Formula, Symmetry, Functional, Formation energy [eV per atom]
RhLiGe, "P4/nmm, No. 129", DFT-r2SCAN, -0.60